{"formula": "B_i at the Σ3 (112)[1-10] STGB in CsCl-type RuAl", "case": "solute coverage of 1.15 nm⁻²", "xc": "r2SCAN meta-GGA", "remark": "not checked against measurements", "segregation energy from the same sort of site in bulk RuAl (negative if bound) (most stable site) [eV]": -1.34}